Calculated properties

Task: estimate the optB88-vdW//r²SCAN+rVV10 result for the reaction O-H* + MoO2Cl2 → O-MoO2Cl* + HCl at a full inhibitor layer of benzotriazole (bound by benzotriazole + OH* → C6H4N3* + H2O; 2.1 per nm²), less one molecule per cell, on amorphous SiO$_2$ with 4.1 OH per 100 Å² of surface (simulation cell cross-section 1.45 nm²) (remark: not checked against measurements; one patch of a glass that a learned potential made; the reference layer relaxed to a lower form; the slab has a lower form).
Answer: transition-state energy (relative to the separated reactants) 0.18 eV, activation barrier (from the adsorbed state) 0.98 eV, reaction energy (from the separated reactants to the adsorbed products) -0.19 eV and reaction energy (from the separated reactants to the separated products) 0.20 eV

Q: What does rev-vdW-DF2//r²SCAN+rVV10 give for the reaction HfCp(NMe2)3 → Hf(C5H5)(NMe2)2* + NMe2* (HfCp(NMe2)3 = (cyclopentadienyl)tris(dimethylamido)hafnium) at a full inhibitor layer of 1,3-dimethylimidazol-2-ylidene (bound by IMe → C5H7N2* + ½ H2; 3.8 per nm²) on clean Ru(0001) (simulation cell cross-section 1.57 nm²) (remark: not checked against measurements; a surface atom is drawn up, over an unknown barrier; from a constrained structure, not a true saddle)?
A: The transition-state energy (relative to the separated reactants) is 5.19 eV, the activation barrier (from the adsorbed state) is 5.79 eV and the shift of the transition-state energy by the inhibitor (inhibited less uninhibited surface, each at its best site) is 6.96 eV.

Task: estimate the PBE0-D3(BJ) on r²SCAN+rVV10 geometries result for the reaction P=O + H2O → P(OH)-OH of one molecule with one P=O bond in P-doped amorphous SiO2 (PSG) with eight Si atoms for every P atom (simulation cell Si$_{32}$P$_4$O$_{74}$) (minimum from a search over such bonds) (remark: barely checked against measurements; the glass is a bond-switching model; probably about 0.2 eV too low, to judge by coupled cluster on molecules).
Answer: transition-state energy (relative to the free gas and the empty glass) 0.84 eV

Q: What does rev-vdW-DF2//r²SCAN+rVV10 give for the reaction N-H* + Ru(tmm)(CO)3 → N-Ru(CO)3(tmm·H)* (Ru(tmm)(CO)3 = tricarbonyl(trimethylenemethane)ruthenium) at a full inhibitor layer of CF3COOH (bound by CF3COOH + NH2* → C2O2F3* + NH3; 3.4 per nm²) on amorphous Si$_3$N$_4$ with surface densities of 4.3 NH$_2$ and 4.3 NH per nm² (simulation cell cross-section 1.16 nm²) (remark: not checked against measurements; from a constrained structure, not a true saddle; its edge-sharing tetrahedra may be unusually reactive; one patch of a glass that a learned potential made; the slab has a lower form; the true top may be higher)?
A: The transition-state energy (relative to the separated reactants) is 1.81 eV, the activation barrier (from the adsorbed state) is 2.22 eV and the shift of the transition-state energy by the inhibitor (inhibited less uninhibited surface, each at its best site) is 1.42 eV.

Task: estimate the r²SCAN+rVV10 result for the reaction [S]* + Mo(CO)6 → [S]Mo(CO)5* + CO at a full inhibitor layer of hexanethiol (bound by HexSH → C6H13* + S* + ½ H2; 2.6 per nm²) on clean Mo(110) (simulation cell cross-section 1.54 nm²) (remark: not checked against measurements; an unconfirmed saddle).
Answer: transition-state energy (relative to the separated reactants) 0.42 eV and activation barrier (from the adsorbed state) 1.04 eV

Q: What does rev-vdW-DF2//r²SCAN+rVV10 give for the reaction TaCl5 → TaCl5* (between the inhibitors) at a full inhibitor layer of (dimethylamino)trimethylsilane (bound by SiMe3(NMe2) → SiC5H14N* + ½ H2; 2.0 per nm²) on clean W(110) (simulation cell cross-section 1.48 nm²) (remark: not checked against measurements; the inhibitors move aside, over an unknown barrier; the top may be a constrained point on the way into the layer)?
A: The transition-state energy (relative to the separated reactants) is -0.14 eV and the activation barrier (from the adsorbed state) is 0.45 eV.

Task: estimate the optB88-vdW//r²SCAN+rVV10 result for the reaction [C5H7O2]* + Mo(NtBu)2(NMe2)2 → NMe2* + [C5H7O2]Mo(NtBu)2(NMe2)* (Mo(NtBu)2(NMe2)2 = bis(tert-butylimido)bis(dimethylamido)molybdenum) at a full inhibitor layer of acetylacetone (enol) (bound by Hacac → C5H7O2* + ½ H2; 3.4 per nm²), less one molecule per cell, on TiN (100), bare (simulation cell cross-section 1.78 nm²) (remark: not checked against measurements; an unconfirmed saddle).
Answer: transition-state energy (relative to the separated reactants) 1.95 eV and activation barrier (from the adsorbed state) 2.95 eV

Task: estimate the rev-vdW-DF2 on r²SCAN+rVV10 geometries result for the reaction Si-CH3 + HCl → Si-Cl + CH4 of one molecule with one Si-CH3 bond in non-crystalline SiCN hydrogenated to 39 at.% H (cell formula Si$_{36}$N$_{22}$C$_{28}$H$_{54}$) (at a representative 1.87 Å Si–C bond, with the attacked Si coordinated by 4 C, and the leaving C by 3 H and 1 Si at 111°, 111° and 112° to that bond) (remark: barely checked against measurements; the glass is a bond-switching model; probably about 0.2 eV too low, to judge by coupled cluster on molecules; a higher saddle may lie on the way).
Answer: transition-state energy (relative to the free gas and the empty glass) 1.40 eV and activation barrier (from the molecule's lowest state beside the bond) 2.00 eV